First-principles data

Task: estimate the HSE06 with spin-orbit coupling where it matters, at 300 K result for Ba₂Ge₃O₁₀Si (#7).
Answer: conduction-band DOS effective mass from HSE06 0.53 mₑ

Q: What does r²SCAN+rVV10 give for CsF₅Mo₂O₄(110) surface (#15)?
A: The ionisation energy I at the semilocal level is 7.86 eV and the depth of the conduction band minimum below the vacuum level in semilocal DFT is 4.22 eV.

Task: estimate the r²SCAN result for KRu₄Sb₁₂ (potassium ruthenium antimonide) (#204).
Answer: V/N 24.2 Å^3/atom

Task: estimate the r²SCAN+rVV10 result for O₅PdSe₂ (#15).
Answer: shear modulus μ 18 GPa and modulus of elasticity 45 GPa

Q: What does r²SCAN give for B₄Co₁₉Si₈ (#5)?
A: The enthalpy of formation is -0.33 eV per atom.

Task: estimate the r²SCAN result for AsB₃O₆ (#15).
Answer: magnetic moment per atom 0.00 μB/atom

Task: estimate the r²SCAN result for NaO₂₄TcY₁₁Zr₃ (#1).
Answer: shear modulus μ 56 GPa and modulus of elasticity 148 GPa

Q: What does RPBE give for the (111) face of MoFeP (molybdenum iron phosphide) (#129)?
A: The ΔE_ads of undissociated N₂ at the RPBE level is -0.43 eV.

Task: estimate the r²SCAN+rVV10 result for Be₄GdHg₁₄LiSe₂₀(11̄0) surface (#1).
Answer: specific surface energy 0.44 J m-2

Q: What does RPA on RPBE's orbitals, for r²SCAN+rVV10's lowest face give for AgAlS2 (P-4m2)?
A: The RPA surface energy is 0.62 J m-2.

Q: What does HSE06 give for NbO(PO₄) (niobium oxyphosphate) (#14)?
A: The calculated smallest direct band-gap energy E_g,dir is 4.08 eV and the calculated E_g^SOC is 4.07 eV.

Q: What does r²SCAN give for ScIn2GaO6 (Pna21)?
A: The magnetic moment per atom is 0.00 μB/atom.

Task: estimate the r²SCAN+rVV10 result for TlSc2InTe4 (R-3m).
Answer: shear modulus μ 24 GPa and modulus of elasticity 59 GPa

Task: estimate the r²SCAN+D4 result for Sb4Te (R-3m).
Answer: V/N 31.1 Å^3/atom

Task: estimate the HSE06 result for Sn2GeO6 (P42/mnm).
Answer: calculated smallest direct band-gap energy E_g,dir 2.94 eV and calculated E_g^SOC 2.94 eV

Q: What does r²SCAN give for intermetallic LiY₂Ru(101) surface (#127)?
A: The r2SCAN-calculated energy of nondissociative adsorption of CH₄ is -0.07 eV.

Task: estimate the r²SCAN+rVV10 result for rock salt scandium bismuthide (#225).
Answer: magnetic moment per atom 0.00 μB/atom

Task: estimate the r²SCAN+rVV10 result for BaSn₁₂Te₁₃ (barium tin telluride) (#148).
Answer: enthalpy of formation -0.40 eV per atom

Task: estimate the r²SCAN result for Y₂Zr₁₁C₁₂ (yttrium zirconium carbide) (#147).
Answer: bulk modulus K 193 GPa

Task: estimate the r²SCAN result for BaBiHfKO₆ (#216).
Answer: calculated density 7.57 g/cc and energy of cohesion 5.33 eV per atom

Task: estimate the r²SCAN result for Po₃Y₂ (#166).
Answer: enthalpy of formation -1.31 eV per atom

Q: What does r²SCAN+rVV10 give for cadmium tin phosphide chalcopyrite?
A: The calculated density is 4.83 g/cc, the E_compound − E_competing phases is -31 meV atom⁻¹ and the energy of cohesion is 3.13 eV per atom.
In the lab, CdSnP2 (I-42d) shows a density of 4.86 g/cm³ (chalcopyrite, from lattice constants).

Q: What does PBEsol give for Y3Sb (P42/n)?
A: The magnetic moment per atom is 0.00 μB/atom.

Q: What does r²SCAN+D4 give for CuPt₂Se₆ (copper platinum selenide) (#162)?
A: The shear modulus μ is 28 GPa and the modulus of elasticity is 73 GPa.

Q: What does r²SCAN+U give for Ba₂Ni₈O₃₂SiSr₂V₇ (#1) (remark: the magnetic order is undecided)?
A: The magnetic moment per atom is 0.06 μB/atom.

Task: estimate the r²SCAN+rVV10 result for As₂CaCd₅Cl₆ (#164).
Answer: shear modulus μ 12 GPa and modulus of elasticity 32 GPa

Q: What does r²SCAN+rVV10 give for Ag₅Cs₁₂CuSe₄SnTa₅Te₂₀ (#22)?
A: The magnetic moment per atom is 0.00 μB/atom.

Task: estimate the r²SCAN result for Ruddlesden-Popper bilayer calcium ruthenate.
Answer: calculated density 4.97 g/cc, E_compound − E_competing phases 7 meV atom⁻¹, energy of cohesion 5.49 eV per atom and N(E_F) 0.30 per eV per atom

Q: What does r²SCAN give for Ba₃TiCo₁₁As₃₆ (barium titanium cobalt arsenide) (#147)?
A: The bulk modulus K is 106 GPa.

Q: What does HSE06+D3 give for AuHgITe (#51)?
A: The magnetic moment per atom is 0.00 μB/atom.

Task: estimate the r²SCAN result for intermetallic LaCo₂Al₉(213̄0) surface (#191) (spin-paired calculation).
Answer: specific surface energy 1.49 J m-2

Q: What does HSE06 give for Pb₂La₂O₇ (lead lanthanum oxide) (#227)?
A: The calculated smallest direct band-gap energy E_g,dir is 2.20 eV and the calculated E_g^SOC is 2.17 eV.